| formula | symmetry | case | theory | total magnetization of the cell [μB] | maximum spin magnetic moment on a single atom [μB] |
|---|---|---|---|---|---|
| Ba2CuF6 | #64 | neutral copper monovacancy (V(Cu)), 36-atom simulation cell | PBEsol | 3 | 1.034 |
| triclinic BiNbO4 | - | cerium incorporated on the niobium sublattice (Ce(Nb)) (site 2 of 2), 1 of 4 replaced | r²SCAN | 0.999 | 0.167 |